DD-r2SCANH with spin-orbit coupling run on RbIO4 in I4_1/a, no. 88 finished: Eg^dir − Eg (DD-r2SCANH) = 0.00 eV
DD-r2SCANH with spin-orbit coupling run on Rb3Nb(O2)4 in I-42m, no. 121 finished: Eg^dir − Eg (DD-r2SCANH) = 0.17 eV